With r2SCAN+SOC, we obtain for TiNbW2N4 in Amm2 a formation enthalpy of -0.99 eV atom⁻¹.
With DFT-LDA, we obtain for BiAlO2S in P4mm, tetragonal a formation enthalpy of -1.82 eV atom⁻¹.
With PET-MAD-S 1.6 (machine-learned potential), we obtain for In4NAs2Sb in I-4, tetragonal a formation enthalpy of -0.16 eV atom⁻¹.
With r2SCAN+rVV10, we obtain for In3GaTe2S2 in Cm, monoclinic (remark: doubtful: it includes the strain energy of another functional's geometry) a formation enthalpy of -0.54 eV atom⁻¹.
With PET-OMAD-S (machine-learned potential), we obtain for Pd4Al3In5 in P-43m, cubic a formation enthalpy of -0.43 eV atom⁻¹.
Calculations on Cd4Hg2S4TeSe in P1, triclinic with rev-vdW-DF2 (remark: doubtful: it includes the strain energy of another functional's geometry) yield a formation enthalpy of -0.44 eV atom⁻¹.
Calculations on dimanganese arsenide (Mn2As) in P4/nmm, tetragonal with AM05 yield a formation enthalpy of -0.17 eV atom⁻¹.
With DFT-LDA, we obtain for YAg4Zn2 in I4/mmm, tetragonal a formation enthalpy of -0.24 eV atom⁻¹.